Relaxed structures from a DFT study of the step O-Si(SiCl3)Cl2* + H2O → O-Si(SiCl3)Cl(OH)* + HCl (earlier: Si2Cl6 binds at O-H and loses Cl as HCl; SiCl3 = trichlorosilyl) on amorphous InGaZnO4 with 6.9 OH per nm²

They can include metastable forms, forms that only their symmetry keeps from distorting, and reference structures, such as a clean host or a free molecule. Many lattices were held, and may come from another functional. Learned potentials proposed many of the starting structures, and made any amorphous part.

A slab (4 Cl, 12 Ga, 14 H, 12 In, 56 O, 2 Si and 12 Zn atoms), relaxed in r2SCAN+rVV10 with the first 49 atoms held:
112
Lattice="10.829 0 0 0.3179 10.7511 0 0 0 26" pbc="T T F"
H 6.159 1.301 4.788
H 9.985 6.903 4.75
O 6.706 1.677 5.482
H 1.832 8.44 5.487
O 10.09 6.826 5.7
O 8.868 9.608 5.8
H 6.772 5.285 5.884
O 2.513 8.651 6.131
H 3.297 10.146 6.311
O 6.423 4.947 6.713
Zn 3.717 7.121 6.652
Zn 6.086 3.032 6.78
O 2.601 5.678 6.766
Zn 0.766 6.134 6.838
Ga 9.493 8.29 6.821
In 7.698 0.346 6.874
O 3.888 10.652 6.912
O 5.386 7.717 7.192
O 0.259 7.92 7.801
O 4.489 2.702 7.864
Ga 4.83 9.322 7.923
O 7.258 2.042 8.019
O 1.716 3.176 7.993
Zn 1.709 9.127 7.986
H 9.552 5.044 8.146
O 6.345 10.305 8.126
In 2.622 1.39 8.152
O 10.501 5.272 8.197
O 8.415 7.617 8.2
In 3.377 4.463 8.328
In 6.727 6.307 8.395
O 9.246 10.39 8.537
O 0.994 0.127 8.631
O 3.435 8.628 8.993
O 4.987 5.459 9.332
Ga 10.218 0.599 9.431
In 5.629 1.426 9.35
O 8.09 4.944 9.369
O 9.913 2.411 9.484
Zn 8.079 2.971 9.499
In 7.68 9.351 9.533
In 0.573 3.853 9.64
In 10.23 7.105 9.588
O 3.678 0.929 9.87
O 2.184 5.177 9.933
Zn 4.381 7.154 10.131
O 6.286 7.765 10.135
O 6.467 2.804 10.714
Zn 2.419 8.978 10.718
O 0.554 8.523 10.629
O 6.588 0.073 10.729
O 1.544 2.358 10.869
O 10.398 5.538 10.967
Zn 5.658 4.559 11.053
Ga 8.671 4.98 11.193
O 8.753 8.313 11.24
O 9.945 0.356 11.281
Ga 2.898 1.186 11.63
O 3.313 7.313 11.658
Ga 7.083 7.54 11.831
Ga 10.272 9.348 11.852
O 8.903 3.304 11.974
In 2.309 5.415 12.028
O 7.168 5.712 11.978
O 3.056 10.094 12.087
In 10.756 2.188 12.204
In 6.558 1.269 12.354
O 4.243 4.565 12.399
O 4.463 1.63 12.648
Zn 4.096 8.592 12.927
O 6.016 8.474 12.987
O 1.623 1.326 13.209
O 0.961 4.06 13.273
Ga 4.724 3.227 13.55
O 1.319 6.609 13.536
O 10.784 9.621 13.609
O 7.446 0.035 13.82
O 6.607 2.941 13.786
Ga 8.409 3.384 13.789
H 1.859 7.286 14.005
Zn 1.897 10.291 13.954
O 9.753 2.136 14.228
O 9.117 4.99 14.326
Ga 6.962 9.233 14.39
Zn 9.233 0.327 14.507
Ga 0.239 5.37 14.487
O 2.877 8.662 14.487
O 8.292 7.994 14.628
In 1.47 2.535 14.871
O 3.585 3.102 15.036
Zn 10.301 8.481 15.098
Cl 5.037 5.958 15.189
H 3.337 8.719 15.334
Ga 8.603 6.378 15.446
H 3.652 3.872 15.617
O 10.425 6.706 15.734
O 1.422 0.643 15.777
O 5.778 9.462 15.785
O 0.955 4.278 15.922
H 5.648 10.39 16.011
O 10.034 10.134 16.165
H 0.643 0.384 16.293
H 0.572 4.392 16.796
O 7.541 5.918 16.828
H 9.396 10.076 16.882
H 5.603 8.377 17.035
Si 5.981 6.177 17.064
Cl 6.074 2.689 17.5
O 5.528 7.598 17.653
Cl 3.249 4.164 18.369
Si 5.288 4.377 18.365
Cl 5.936 4.488 20.289

A slab (4 Cl, 12 Ga, 14 H, 12 In, 56 O, 2 Si and 12 Zn atoms), relaxed in rev-vdW-DF2 with the first 49 atoms held:
112
Lattice="10.829 0 0 0.3179 10.7511 0 0 0 26" pbc="T T F"
H 6.159 1.301 4.788
H 9.985 6.903 4.75
O 6.706 1.677 5.482
H 1.832 8.44 5.487
O 10.09 6.826 5.7
O 8.868 9.608 5.8
H 6.772 5.285 5.884
O 2.513 8.651 6.131
H 3.297 10.146 6.311
O 6.423 4.947 6.713
Zn 3.717 7.121 6.652
Zn 6.086 3.032 6.78
O 2.601 5.678 6.766
Zn 0.766 6.134 6.838
Ga 9.493 8.29 6.821
In 7.698 0.346 6.874
O 3.888 10.652 6.912
O 5.386 7.717 7.192
O 0.259 7.92 7.801
O 4.489 2.702 7.864
Ga 4.83 9.322 7.923
O 7.258 2.042 8.019
O 1.716 3.176 7.993
Zn 1.709 9.127 7.986
H 9.552 5.044 8.146
O 6.345 10.305 8.126
In 2.622 1.39 8.152
O 10.501 5.272 8.197
O 8.415 7.617 8.2
In 3.377 4.463 8.328
In 6.727 6.307 8.395
O 9.246 10.39 8.537
O 0.994 0.127 8.631
O 3.435 8.628 8.993
O 4.987 5.459 9.332
Ga 10.218 0.599 9.431
In 5.629 1.426 9.35
O 8.09 4.944 9.369
O 9.913 2.411 9.484
Zn 8.079 2.971 9.499
In 7.68 9.351 9.533
In 0.573 3.853 9.64
In 10.23 7.105 9.588
O 3.678 0.929 9.87
O 2.184 5.177 9.933
Zn 4.381 7.154 10.131
O 6.286 7.765 10.135
O 6.467 2.804 10.714
Zn 2.419 8.978 10.718
O 0.548 8.523 10.656
O 6.558 0.056 10.757
O 1.543 2.368 10.916
O 10.41 5.536 10.989
Zn 5.637 4.557 11.076
Ga 8.67 4.978 11.216
O 9.936 0.357 11.302
O 8.751 8.31 11.268
Ga 2.909 1.191 11.656
O 3.311 7.31 11.671
Ga 7.075 7.543 11.853
Ga 10.275 9.347 11.907
O 8.898 3.306 12.033
O 7.158 5.704 12.011
In 2.285 5.414 12.059
O 3.05 10.093 12.103
In 10.755 2.181 12.268
In 6.565 1.264 12.391
O 4.244 4.586 12.456
O 4.465 1.632 12.695
Zn 4.098 8.594 12.951
O 6.021 8.445 13.057
O 1.627 1.319 13.28
O 0.971 4.067 13.35
Ga 4.717 3.235 13.611
O 1.3 6.644 13.584
O 10.758 9.628 13.685
O 7.414 0.026 13.905
O 6.607 2.933 13.85
Ga 8.407 3.415 13.864
Zn 1.887 10.28 14.03
H 1.879 7.295 14.07
O 9.751 2.15 14.312
O 9.118 5.023 14.417
O 2.897 8.652 14.538
Ga 6.921 9.222 14.496
Zn 9.186 0.352 14.618
Ga 0.259 5.387 14.577
O 8.267 8.015 14.838
In 1.485 2.525 14.967
O 3.619 3.086 15.137
Zn 10.288 8.495 15.209
Cl 4.993 5.956 15.375
H 3.405 8.743 15.368
Ga 8.605 6.37 15.61
H 3.685 3.885 15.698
O 1.464 0.626 15.886
O 10.444 6.714 15.863
O 5.674 9.455 15.858
O 1.007 4.295 16.022
H 5.549 10.395 16.085
O 10.073 10.181 16.276
H 0.649 0.37 16.374
H 0.584 4.381 16.894
O 7.549 5.827 16.98
H 9.441 10.118 17.012
Si 5.99 6.161 17.241
H 5.613 8.387 17.159
Cl 6.003 2.655 17.771
O 5.601 7.623 17.817
Cl 3.209 4.242 18.634
Si 5.266 4.401 18.6
Cl 5.944 4.546 20.528

A slab (4 Cl, 12 Ga, 14 H, 12 In, 56 O, 2 Si and 12 Zn atoms), relaxed in PBEsol with the first 49 atoms held:
112
Lattice="10.829 0 0 0.3179 10.7511 0 0 0 26" pbc="T T F"
H 6.159 1.301 4.788
H 9.985 6.903 4.75
O 6.706 1.677 5.482
H 1.832 8.44 5.487
O 10.09 6.826 5.7
O 8.868 9.608 5.8
H 6.772 5.285 5.884
O 2.513 8.651 6.131
H 3.297 10.146 6.311
O 6.423 4.947 6.713
Zn 3.717 7.121 6.652
Zn 6.086 3.032 6.78
O 2.601 5.678 6.766
Zn 0.766 6.134 6.838
Ga 9.493 8.29 6.821
In 7.698 0.346 6.874
O 3.888 10.652 6.912
O 5.386 7.717 7.192
O 0.259 7.92 7.801
O 4.489 2.702 7.864
Ga 4.83 9.322 7.923
O 7.258 2.042 8.019
O 1.716 3.176 7.993
Zn 1.709 9.127 7.986
H 9.552 5.044 8.146
O 6.345 10.305 8.126
In 2.622 1.39 8.152
O 10.501 5.272 8.197
O 8.415 7.617 8.2
In 3.377 4.463 8.328
In 6.727 6.307 8.395
O 9.246 10.39 8.537
O 0.994 0.127 8.631
O 3.435 8.628 8.993
O 4.987 5.459 9.332
Ga 10.218 0.599 9.431
In 5.629 1.426 9.35
O 8.09 4.944 9.369
O 9.913 2.411 9.484
Zn 8.079 2.971 9.499
In 7.68 9.351 9.533
In 0.573 3.853 9.64
In 10.23 7.105 9.588
O 3.678 0.929 9.87
O 2.184 5.177 9.933
Zn 4.381 7.154 10.131
O 6.286 7.765 10.135
O 6.467 2.804 10.714
Zn 2.419 8.978 10.718
O 0.555 8.517 10.639
O 6.565 0.064 10.736
O 1.538 2.355 10.887
O 10.408 5.537 10.965
Zn 5.669 4.569 11.05
Ga 8.681 4.977 11.192
O 8.753 8.313 11.244
O 9.955 0.352 11.286
Ga 2.906 1.184 11.631
O 3.307 7.313 11.651
Ga 7.084 7.53 11.824
Ga 10.28 9.347 11.864
O 8.911 3.304 11.975
In 2.316 5.411 12.044
O 7.179 5.704 11.983
O 3.062 10.091 12.085
In 10.766 2.183 12.239
In 6.565 1.266 12.359
O 4.279 4.606 12.427
O 4.469 1.638 12.65
Zn 4.099 8.593 12.917
O 6.013 8.409 13.02
O 1.646 1.312 13.229
O 0.99 4.047 13.309
Ga 4.742 3.236 13.54
O 1.352 6.583 13.591
O 10.765 9.591 13.634
O 7.436 0.01 13.83
O 6.619 2.926 13.797
Ga 8.416 3.387 13.792
H 1.898 7.297 14.041
Zn 1.874 10.28 13.983
O 9.732 2.115 14.224
O 9.137 4.981 14.341
Ga 6.948 9.215 14.405
Zn 9.218 0.315 14.518
Ga 0.261 5.358 14.54
O 2.861 8.637 14.462
O 8.261 7.99 14.758
In 1.573 2.541 14.89
O 3.682 3.122 15.08
Zn 10.25 8.464 15.145
H 3.339 8.676 15.313
Ga 8.566 6.327 15.495
H 3.787 3.921 15.646
O 5.701 9.489 15.742
O 1.456 0.643 15.795
O 10.391 6.683 15.786
H 5.58 10.433 15.944
O 1.02 4.268 15.962
Cl 4.445 6.061 16.064
H 0.614 0.395 16.246
O 10.104 10.159 16.173
O 7.386 5.677 16.693
H 0.592 4.319 16.834
H 9.491 10.129 16.927
H 5.947 8.596 16.987
Si 6.084 6.345 17.376
O 6.156 7.916 17.725
Cl 5.168 3.152 18.695
Si 5.531 5.093 19.267
Cl 3.836 5.812 20.157
Cl 7.039 5.078 20.651
